crystal; symmetry; system; theory; remark; result
clean (110) face of AlSb; -; neutral Bi atom on Sb's site, 1.61 nm² cell; RPBE//r2SCAN+rVV10; r2SCAN+rVV10 missed its lab check; "E_seg(6→surface), negative = favourable -0.33 eV; segregation energy from the sixth atomic layer to the second atomic layer, negative if favourable -0.03 eV; E_seg(6→3), negative = favourable -0.04 eV; fourth-layer segregation energy, referenced to the sixth layer, negative if favourable -0.01 eV"
extra Ni atom on the surface of free-standing puckered monolayer GeS; -; -; rev-vdW-DF2; "the same atoms are lower as another defect; not checked against measurements"; uncharged-defect formation energy (μ_Ni from bulk fcc Ni) 1.31 eV
wurtzite GaN co-doped with Sr (8.33% of cation sites) and Ge (8.33% of cation sites); -; stress-free, one quasi-random Ga40Sr4Ge4N48 cell, uniform polarization reversal through the layered hexagonal structure; HSE06 on r2SCAN+rVV10 geometries; not checked against measurements; energy barrier to polarisation reversal, ΔEb 461.4 meV per formula unit
the reaction MoO2Cl2* → MoO2Cl* + Cl* on Si-terminated Mo3Si(110) precovered with 17.7 Mo per nm²; -; 1.35 nm² cell; harmonic transition-state theory on r2SCAN+rVV10//rev-vdW-DF2; "the same calculation in rev-vdW-DF2 missed its lab check on clean surfaces' barriers; may be too fast, as any rise to the separated fragments isn't counted"; log10 of the probability of reaction per surface impingement from the gas at 300 °C 0.0
N vacancy near the interface of Si3N4 deposited on the polar faces of GaN; -; 1.8 Å into the amorphous Si3N4 from interface 2, the N face, (000-1), of GaN against Si3N4, at a site bonded to 3 Si; HISS; "one site in one model; the same calculation in HSE06 missed its lab check"; "U_eff (q = +2) 0.80 eV; U_eff (q = +1) 1.30 eV; U_eff (q = 0) -1.58 eV"
IrO2; P42/mnm; Ag migration by the vacancy mechanism, on Ir's site, paired with a vacancy of Ir; RPBE on r2SCAN geometries; "not checked against measurements; a structure wasn't relaxed in its final electronic state; activation energies built on it missed their lab check"; "Em along [001] 4.00 eV; upper-bound activation energy for migration in three dimensions 4.14 eV; peak energy of the highest impurity–vacancy exchange step, measured from the most strongly bound impurity–vacancy pair 4.00 eV"
bare α-Al2O3(0001); -; "F atom (bonded to S; F-S 1.54 Å) of intact adsorbed SF4, coverage 0.73 per nm²"; r2SCAN ΔSCF on r2SCAN+rVV10 geometries; "not checked against measurements; partly dissociated, with a bond stretched by over 18%; at best metastable, as a reacted form is lower; less sure, as electrons probably drifted into a level that the hole pulls down"; "F 1s XPS peak shift on the binding-energy scale (zero at F bonded to S in gas-phase SF4, with its heavy neighbor 1.56 Å away) -1.22 eV; final-state (screening) part of the F 1s shift (relative to F bonded to S in gaseous SF4, 1.56 Å from its heavy neighbour) -1.68 eV"
cubic yttrium oxide; -; Ca_Y–V_O complex, charge +1, on the Y site with 6 O at 2.28 Å, atom: Y with 5 O at 2.16 to 2.28 Å, 2.5 Å from the defect; PBEsol ΔSCF on r2SCAN geometries; such values missed their lab check, which had only other elements; "Y 3d BE shift referenced to the same crystallographic site in the pristine host 0.42 eV; ΔEB(Y 3d) relative to the perfect-crystal Y site average 0.40 eV"